crystal	symmetry	system	functional	remark	result
ferroelectric LiNbO3	R3c, rhombohedral	point defect Pt_i	DD-RSH-CAM	a lower state may be missing; a further charge may be stable; the carriers may be the host's own; a charge may not be stable; the guest may have taken a host atom's site; this method missed its lab check	highest stable charge state 6 e
gas-phase oxidative addition Rh(C2H4)2(acac) + N2H4 → Rh(C2H4)2(acac)(NH2)2	-	acac: acetylacetonate	transition-state theory with Eckart tunneling on r2SCAN-D4//ωB97X-D3(BJ)	the same calculation in ωB97M-V missed its lab check on rates; spin-contaminated; may be far slower at low pressure	log10 of the bimolecular rate constant in cm³/(molecule·s) at 100 °C (high-pressure limit) -35.8; log10 of the bimolecular rate constant in cm³/(molecule·s) at 200 °C (high-pressure limit) -31.2; log10 of the bimolecular rate constant in cm³/(molecule·s) at 300 °C (high-pressure limit) -28.2; log10 of the bimolecular rate constant in cm³/(molecule·s) at 400 °C (high-pressure limit) -26.0
amorphous indium gallium zinc oxide with an atomic ratio of In:Ga:Zn = 1:4:1	-	O atom (bonded to 3 Ga; 3.68 Å from the defect) at interstitial H (charge +1; as a hydroxyl; nearest metals Zn at 2.4 Å, Ga at 2.6 Å, In at 2.7 Å, Ga at 2.9 Å and Ga at 3.3 Å)	r2SCAN meta-GGA	such values missed their lab check; a learned potential made the glass	¹⁷O C_Q 5.82 MHz; EFG asymmetry parameter η 0.45
gaseous Mo(O)Et	-	name: ethyloxomolybdenum	G0W0@ωB97X-D3(BJ)//ωB97X-D3(BJ)	not checked against measurements	ionisation energy of occupied level 7, counted from the highest, degenerate levels grouped 12.1 eV; ionisation energy of occupied level 8, counted from the highest, degenerate levels grouped 12.2 eV; ionisation energy of occupied level 9, counted from the highest, degenerate levels grouped 12.5 eV; ionisation energy of occupied level 10, counted from the highest, degenerate levels grouped 12.5 eV; ionisation energy of occupied level 11, counted from the highest, degenerate levels grouped 13.3 eV; ionisation energy of occupied level 12, counted from the highest, degenerate levels grouped 14.1 eV
an N vacancy with added F near the interface of SiO2 on GaN(1-100)	-	0.5 Å into the GaN from interface 1	HSE06 hybrid DFT	one site in one model; shallow levels aren't counted	preferred charge state in the p-type limit (Fermi level at the GaN VBM) 2 e; thermodynamically stable charge state at E_F = E_CBM in GaN 0.00 e
F-43m phase of InP with Hg-for-In substitution at 6.25% of the In positions (doping level 1.2×10²¹ cm⁻³)	-	periodic array of neutral dopants, at the undoped r2SCAN+rVV10 lattice, no spin-orbit coupling	r2SCAN meta-GGA	not checked against measurements	doping-induced valence band edge shift (aligned at the host cores) 0.182 eV; spectral weight retained by the valence band edge 93 %; projection of the VBM state onto Hg 5.6 %; CBM energy of the doped crystal relative to the pristine CBM, after alignment at the host cores 0.056 eV; retained spectral weight at the conduction band minimum (CBM) 100 %; CBM weight on Hg 2.2 %
TaN	Fm-3m	free-standing 0.42 nm diameter [111] nanowire, 10 atoms per repeat, as Ta5N5	RPBE on rescaled r2SCAN geometries	-	broadened density of states at the Fermi level (E_F in the band gap) 0.0002 states/(eV atom)
RuSi	Pm-3m, cubic	Br bound to the Ru vacancy, Br next to 8 Si and 4 Ru, including the vacancy's formation, Br taken from Br2 gas, removed Ru referred to the pure element	PBEsol on rescaled r2SCAN geometries	not checked against measurements	dissolution energy neglecting zero-point vibrations 6.92 eV; solution energy E_sol with r²SCAN ZPE 6.94 eV